Computed values

crystal; space group; method; remark; result
ScAlSn; Cmcm; r²SCAN; -; "number of electrons in occupied 3d states per Sc atom 1.9; centroid of the occupied Sc 3d PDOS (EF = 0) -1.80 eV; number of electrons in occupied 3p states per Al atom 2.2; centroid of the occupied Al 3p PDOS (EF = 0) -3.80 eV; number of electrons in occupied 5s states per Sn atom 1.3; centroid of the occupied Sn 5s PDOS (EF = 0) -7.66 eV"
EuYbInS₄; Pnma; r²SCAN+rVV10; -; "partial DOS of Eu 5d states at EF per eV and Eu atom 0.033; partial DOS of Eu 4f states at EF per eV and Eu atom 3.97; partial DOS of Yb 5d states at EF per eV and Yb atom 0.018; partial DOS of Yb 4f states at EF per eV and Yb atom 3.89; partial DOS of In 5s states at EF per eV and In atom 0.009; partial DOS of In 5p states at EF per eV and In atom 0.012"
CsSnI₂Br perovskite; P4/mmm; r²SCAN+rVV10; -; average volume per atom 44 A^3/atom
vanadium monoboride; I4₁/amd; r²SCAN; -; "absorption cross section per unit volume of a small sphere in water from 400 to 700 nm 12 μm²/μm³; absorption cross section per unit volume of a small sphere in water from 700 to 1350 nm 4.9 μm²/μm³"
La₂Mg₂Ru; I4/mmm; r²SCAN; -; "Drude plasma energy ħΩ_p 4.34 eV; Fermi velocity vF (rms) 5.17 ×10⁵ m/s; interconnect figure of merit ρλ 14.7 ×10⁻¹⁶ Ω m²; minimum plasma energy ħω_p 3.15 eV; max. plasma freq. 4.82 eV; ρλ along the most favorable axis 12.4 ×10⁻¹⁶ Ω m²"
Y₂Zn₂Al; Immm; r²SCAN; -; "main component Vzz of the EFG tensor at Y 2.86 ×10²¹ V/m²; quadrupole asymmetry parameter for yttrium 0.48; main component Vzz of the EFG tensor at Zn 2.44 ×10²¹ V/m²; quadrupole asymmetry parameter for zinc 0.86; unsigned quadrupole coupling constant (QCC) of Zn 7.21 MHz; highest nuclear quadrupole resonance frequency of zinc 1.95 MHz"
Rh₂PtAl; Cmmm; r²SCAN; -; heat of formation -0.6 eV/atom
Ta₄Mn₂N; Fd3̄m; r²SCAN; -; "density of states at the Fermi level with spin-orbit coupling 0.58 per eV per atom; E_coh with spin-orbit coupling 6.41 eV/atom"
BaPdGe₂; R3̄m; r²SCAN; -; "number of electrons in occupied 5p states per Ba atom 5.9; centroid of the occupied Ba 5p PDOS (EF = 0) -13.74 eV; number of electrons in occupied 4d states per Pd atom 9.3; centroid of the occupied Pd 4d PDOS (EF = 0) -3.49 eV; number of electrons in occupied 4s states per Ge atom 1.6; centroid of the occupied Ge 4s PDOS (EF = 0) -8.31 eV"
FrNaCdS₂; I4̄m2; r²SCAN+rVV10; -; heat of formation -1.1 eV/atom
LaNdN₂; R3̄m; r²SCAN; 4f levels left out; "E_hull 10 meV atom⁻¹; ρ_calc 7.22 g/cm^3"
K₂WF₇; C2/c; r²SCAN+U shifted to the HSE06 gap; -; "long-wavelength index of refraction 1.51; electronic part of the relative permittivity (εel) 2.27; refractive index at 589 nm 1.51; long-wavelength birefringence 0.021; birefringence at a wavelength of 589 nm 0.058; direct absorption onset at α = 1 μm⁻¹ 5.69 eV"
AgAu₅Sn₆; C2/m; r²SCAN; -; "nearest-neighbour Au–Sn distance 2.82 Å; nearest-neighbour Ag–Sn distance 2.92 Å"
Ca₂MnTa₂O₈; C2/c; r²SCAN+U; -; "nearest-neighbour Ta–O distance 1.86 Å; nearest-neighbour Mn–O distance 2.13 Å; nearest-neighbour Ca–O distance 2.21 Å"
Bi₂MgPtO₆; P2₁/c; r²SCAN; -; "C11 203 GPa; C12 76.4 GPa; C13 51.2 GPa; C22 158 GPa; C23 67.0 GPa; C33 179 GPa"
CoGaGe; Pnma; r²SCAN; -; "C44 40.2 GPa; C55 91.2 GPa; C66 68.7 GPa"
Sr₂Pt₃Al₅; Ibam; r²SCAN; -; "partial DOS of Sr 4d states at EF per eV and Sr atom 0.42; partial DOS of Pt 5d states at EF per eV and Pt atom 0.20; partial DOS of Al 3p states at EF per eV and Al atom 0.37"
CaLa₂As₂; P4/mbm; r²SCAN+rVV10; -; mean ε2 over 800–2500 nm (interband only, no Drude term) 13
PtSbAs; P2₁3; r²SCAN; -; "pressure coefficient of the band gap dE_g/dP 30.8 meV/GPa; calculated change in band gap per unit volumetric strain -4.09 eV; calculated derivative of the smallest direct gap with respect to ln V -1.61 eV; bulk modulus B 133 GPa"
ThRu₃B₂; P6/mmm; r²SCAN; -; D(EF) 0.64 per eV per atom
bismuth disulfide; C2/m; r²SCAN+rVV10; -; "DOS effective mass m*_DOS (holes) 0.99 mₑ; effective density of states at the valence band edge at 300 K 2.5e+19 per cm³; valence-band separation Ev1 − Ev2 0.02 eV"
NaYNiH₆; F4̄3m; r²SCAN; -; "real part of the dielectric constant at a wavelength of 633 nm 1.3; ε2 at 633 nm 4.1"
CePaCo₂P₂; P3̄m1; r²SCAN; -; "nearest-neighbour Co–P distance 2.26 Å; nearest-neighbour Pa–Co distance 2.81 Å; nearest-neighbour Ce–P distance 2.94 Å"
Mg2Pd8Ga; C2/m; r²SCAN; -; "unsigned quadrupole coupling constant (QCC) of Ga 13.4 MHz; highest nuclear quadrupole resonance frequency of gallium 7.26 MHz"
Sr₂PaSe₄; Pbam; r²SCAN+rVV10; -; "nearest-neighbour Pa–Se distance 2.82 Å; nearest-neighbour Sr–Se distance 3.08 Å"
LaNi₂GaN; Cmcm; r²SCAN; -; "interband ε2 at 0.5 eV 43; interband ε2 at 0.75 eV 36; interband ε2 at 1 eV 31; interband ε2 at 1.25 eV 26; interband ε2 at 1.5 eV 24; interband ε2 at 2 eV 16"
Rb3K2NpO6; C2/m; HSE06; -; calculated bandgap 3.3 eV
Y2Rh5InGe2; P4/mbm; r²SCAN; -; heat of formation -0.9 eV/atom
Tl₂SnAs₂Se₆; P3̄; r²SCAN+rVV10; -; average volume per atom 28 A^3/atom
VMoNi; P4/nmm; r²SCAN; -; "lightness in the CIE L*a*b* color space 84; a* value -1; yellowness (b*) 2; C* value in CIELAB color space 3"
Mg₂Ir₅GeB₂; P4/mbm; r²SCAN; metallic, and in good metals electrons carry most of the heat; "Pugh's ratio B/G 2.15; longitudinal sound velocity 5.29 km s⁻¹; S-wave velocity VS 2.83 km s⁻¹; average sound speed v_avg 3.16 km s⁻¹; θD 401 K; minimum lattice thermal conductivity 1.1 W m⁻¹ K⁻¹"
CoNi; P6̄m2; r²SCAN; -; "interband ε2 at 0.5 eV 39; interband ε2 at 0.75 eV 23; interband ε2 at 1 eV 29; interband ε2 at 1.25 eV 41; interband ε2 at 1.5 eV 35; interband ε2 at 2 eV 36"